Simulation summary

Within G₀W₀@r²SCAN, ZnWO4 in P2/c is found to have a theoretical excess of the least direct gap over the band gap by G0W0, before the exciton of 0.00 eV.
Within G₀W₀@r²SCAN, delta-SrSiO<sub>3</sub> is found to have a theoretical excess of the least direct gap over the band gap by G0W0, before the exciton of 0.00 eV.
monoclinic K<sub>2</sub>Mo<sub>3</sub>O<sub>10</sub> in C2/c was studied in G₀W₀@r²SCAN, where its theoretical excess of the least direct gap over the band gap by G0W0, before the exciton equals 0.02 eV.
tetragonal AgBSe<sub>2</sub> in I-42d was studied in G₀W₀@r²SCAN, where its theoretical excess of the least direct gap over the band gap by G0W0, before the exciton equals 0.00 eV.
triclinic RaSiO<sub>3</sub> in P-1 was studied in G₀W₀@r²SCAN, where its theoretical excess of the least direct gap over the band gap by G0W0, before the exciton equals 0.00 eV.
Within G₀W₀@r²SCAN, ZrSi2O6 in C2/c is found to have a theoretical excess of the least direct gap over the band gap by G0W0, before the exciton of 0.13 eV.
tetragonal Mg<sub>2</sub>HgZn<sub>2</sub>Se<sub>5</sub> in I-4m2 was studied in G₀W₀@r²SCAN, where its theoretical excess of the least direct gap over the band gap by G0W0, before the exciton equals 0.00 eV.
triclinic BaSrSi<sub>4</sub>O<sub>4</sub>N<sub>4</sub> in P1 was studied in G₀W₀@r²SCAN, where its theoretical excess of the least direct gap over the band gap by G0W0, before the exciton equals 0.00 eV.